DFT results

Calculations on Mg2In12Sn10PTe23 (space group Imm2, no. 44) with r²SCAN+rVV10 yield a bulk modulus B_0 of 48 GPa.

With r2SCAN meta-GGA, we obtain for Cr4ZrN5 (space group I4/m, no. 87) a bulk modulus B_0 of 244 GPa.

With r2SCAN meta-GGA, we obtain for CsLiMg2O3 (space group Ama2, no. 40) a bulk modulus B_0 of 73 GPa.

Calculations on Ti8Al2Sn3N4 (space group Pm, no. 6) with r2SCAN meta-GGA yield a bulk modulus B_0 of 152 GPa.